## half-Heusler YAuSn
HSE results
theoretical band-gap energy: 0.19 eV

## Sc5Se3 in Pnma, orthorhombic
r²SCAN results
average volume per atom: 19.6 Å^3/atom

## zirconium tungstate in P-3m1, trigonal
G0W0 with spin-orbit coupling results
theoretical band-gap energy: 5.64 eV
experiment: ZrW2O8 (P213): band gap = 4.0 eV (powder)

## Ta2SiC in P63/mmc, hexagonal
r²SCAN results
G-modulus: 120 GPa
Young's modulus (Y): 309 GPa

## Ca3Mo2O7 in Cmc21, orthorhombic
HSE results
theoretical band-gap energy: 1.55 eV

## CeRh3 in Pm-3m, cubic
r²SCAN results
mass per unit volume: 11.37 g/cm^3
energy above the convex hull of competing phases: -66 meV atom⁻¹
cohesive energy: 5.73 eV/atom
electronic density of states at the Fermi level N(EF): 0.78 per eV per atom

## Nb6RuPd in Pm-3, cubic
GGA-PBEsol results
formation energy from the elements: -0.18 eV/atom

## Hg3BeSe4 in I-42m, tetragonal
r²SCAN results
bulk modulus B: 56 GPa

## potassium calcium carbonate fluoride in P-6m2, hexagonal
HSE results
theoretical min. direct gap: 6.22 eV

## Sc3NiC4 in Immm, orthorhombic
r²SCAN results
net magnetic moment μ: 0.00 μ_B/atom

## Ruddlesden–Popper Sr4Ti3O10
HSE results
theoretical min. direct gap: 3.72 eV

## Mo3Si4 in I4/mmm, tetragonal, Cl_i center
r²SCAN results
partial atomic volume of a single added Cl atom: 22.8 Å³
total magnetic moment of the cell with one extra Cl atom relative to the pristine cell: 0.00 μB

## cobalt dititanate in Cmcm, orthorhombic
HSE results
theoretical min. direct gap: 3.09 eV

## CaFePH in P4/nmm, tetragonal
r²SCAN results
net magnetic moment μ: 0.00 μ_B/atom

## MgNiO2 in P4/mmm
r2SCAN+U results
formation energy from the elements: -2.16 eV/atom

## CrMoO4 in Cmmm, orthorhombic
r²SCAN results
net magnetic moment μ: 0.00 μ_B/atom